DFT results

Formula	Case	Method	Remark	Mean absolute ⁶⁷Zn NQCC (C_Q) over all Zn nuclei [MHz]	Average absolute nuclear quadrupole coupling constant (C_Q) of ⁶⁷Zn for the 42 sites with 4-fold oxygen coordination [MHz]	Average absolute nuclear quadrupole coupling constant (C_Q) of ⁶⁷Zn for the 4 sites with 5-fold oxygen coordination [MHz]
amorphous ternary oxide containing gallium and zinc in a mole ratio of 1 to 2	48 Zn atoms, quenched sample no. 6, free of defects	LAK on r²SCAN geometries	such values missed their lab check; a learned potential made the glass	22.4	21.6	18.2